First-principles data

[r2SCAN+rVV10] amorphous Se₉₀Si₁₀ (remark: a learned potential made the glass): mean Born charge of Se = -0.25 e, mean Born charge of Si = 2.27 e
[r2SCAN+rVV10] amorphous Ta₂O₅–TiO₂ (69.5 mol% Ta₂O₅, 30.5 mol% TiO₂) (remark: a learned potential made the glass): mean Born charge of O = -2.52 e, mean Born charge of Ta = 6.28 e, mean Born charge of Ti = 5.16 e